Calculated properties

HSE06+SOC gives positive charge carriers (holes) in Nb4AlC3 MAX phase a Seebeck coefficient at 900 K (doping 1e+18 per cm³) of -38 μV/K, a Seebeck coefficient at 900 K (doping 1e+19 per cm³) of -38 μV/K, a Seebeck coefficient at 900 K (doping 1e+20 per cm³) of -37 μV/K and a Seebeck coefficient at 900 K (doping 1e+21 per cm³) of -36 μV/K.